Mg on Si's site next to interstitial F in 4H-SiC [P63mc] (4H polytype, charge 0, spin 1/2, on the quasi-cubic site of Si, about Cs symmetry, nucleus: C with 3 Si at 1.81 to 1.83 Å and 1 Mg at 2.02 Å, 3.61 Å from the atom with the most spin, mean of 2 alike) was studied in HSE06, where its A(¹³C) principal value (smallest in magnitude) equals -0.56 MHz, its intermediate-magnitude principal value of the ¹³C hyperfine tensor equals -0.61 MHz, its largest-magnitude principal component of the carbon-13 HFC tensor equals 11.0 MHz and its core polarisation term of the ¹³C isotropic HFCC equals -4.18 MHz.

Within HSE06, Nb_C in C [Fd-3m] (charge -1, spin 1, about Td symmetry, nucleus: C with 3 C at 1.49 Å and 1 Nb at 1.90 Å, 1.9 Å from the atom with the most spin, mean of 4 alike) is found to have an A(¹³C) principal value (smallest in magnitude) of -11.2 MHz, an intermediate-magnitude principal value of the ¹³C hyperfine tensor of -12.0 MHz, a largest-magnitude principal component of the carbon-13 HFC tensor of -12.0 MHz and a core polarisation term of the ¹³C isotropic HFCC of 2.38 MHz.

The C_B–V_N center in c-BN (charge +1, spin 1/2, about C3v symmetry, nucleus: C with 3 N at 1.47 Å, part of the defect and with the most spin) was studied in HSE06, where its A(¹³C) principal value (smallest in magnitude) equals 336 MHz, its intermediate-magnitude principal value of the ¹³C hyperfine tensor equals 336 MHz, its largest-magnitude principal component of the carbon-13 HFC tensor equals 526 MHz and its core polarisation term of the ¹³C isotropic HFCC equals -68.6 MHz.